Calculations on neutral interstitial oxygen (Oᵢ) in Heusler ZrAu₂In in Fm3̄m (vs. pure elements, 32 atoms/cell) with HSE (remark: doubtful: it includes the strain energy of another functional's geometry) yield a formation energy of -0.68 eV.

Calculations on the (001) surface of SrRhAs in P213 (13.0 Å film) with r²SCAN yield a surface energy of 1.07 J/m².